Simulation summary

| formula | symmetry | system | functional | result |
|---|---|---|---|---|
| trigonal silver aluminium sulfide (AgAlS2) | P3m1 | +3.38% shear strain between [0001] and [11-20] | PBEsol | strain energy 1.531 meV atom⁻¹; shearing stress (τ) 0.813 GPa |
| Cd4SSe3 | R3m | +2% biaxial strain in the (0001) plane | Stillinger-Weber (force field) | strain energy 7.754 meV atom⁻¹; average in-plane stress (σxx + σyy)/2 (tensile > 0) 2.247 GPa |
| tetragonal Ga2InP3 | I-4m2 | +2.4% biaxial strain in the (001) plane | PET-OMat-S (machine-learned potential) | strain energy 8.304 meV atom⁻¹; average in-plane stress (σxx + σyy)/2 (tensile > 0) 2.425 GPa |
| tetragonal beryllium sulphide (BeS) | P42/mnm | +4.5% biaxial strain in the (001) plane, other dimensions held | r2SCAN | strain energy 35.57 meV atom⁻¹; average in-plane stress (σxx + σyy)/2 (tensile > 0) 7.833 GPa |